DFT results

[r²SCAN] MgCo5Zn7 (Imm2, no. 44): elastic constant (C44) = 17.2 GPa, elastic constant (C55) = 34.5 GPa, elastic constant (C66) = 47.3 GPa
[r²SCAN+rVV10] LaYBiAs (R3m, no. 160): elastic constant (C11) = 113 GPa, elastic constant (C12) = 34.6 GPa, elastic constant (C13) = 48.4 GPa, elastic constant (C33) = 104 GPa, elastic constant (C44) = 54.9 GPa, elastic constant (C14) = 18.4 GPa